Simulation summary

With r2SCAN+rVV10, we obtain for CuCd$_2$AlTe$_4$ (I$\bar{4}$2m, no. 121) a computed VBM–CBM gap of 1.3 eV.